Crystal; Space group; Case; Theory; Remark; Result
diamond cubic Si; Fd-3m; Ge on Si's site next to Te on Si's site, charge 0, atom: Te with 3 Si at 2.63 to 2.66 Å and 1 Ge at 2.76 Å, part of the defect; HSE06 ΔSCF on r²SCAN geometries; "such values missed their lab check, which had only other elements; one k-point can split like atoms by about 0.3 eV; less sure, as charge may have moved towards the hole"; Te 3d BE shift referenced to the tellurium-on-silicon defect with charge +2 -1.34 eV
zinc blende CdTe; F-43m, No. 216; Na_Cd, charge -1, atom: Te with 3 Cd at 2.79 Å and 1 Na at 2.95 Å, 2.9 Å from the defect; PBEsol ΔSCF on r²SCAN geometries; such values missed their lab check, which had only other elements; Te 3d core-electron binding energy shift (ΔCEBE) relative to the pristine lattice -0.61 eV